Within DFT-PBE, Hf5Co9As7 (space group Amm2) is found to have a largest single-site spin moment (m_max) of 1.360 Bohr magnetons.

Within CHGNet 0.3.0+D3(BJ) (machine-learned potential), antimony tritelluride (space group #166) ((0001) biaxial strain, ε = -0.5%) is found to have an E_strain of 0.086 meV per atom and an avg. in-plane stress (+ = tension) of -0.092 GPa.

Within SevenNet-0 (machine-learned potential), ordered Hf0.5Zr0.25Ti0.25N (space group #160) (+1% [11-20] uniaxial strain) is found to have a mean atomic volume of 11 Å3/atom.

Within DFT-r2SCAN, CsInMoS4 (space group F-43m) is found to have a mean atomic volume of 55 Å3/atom.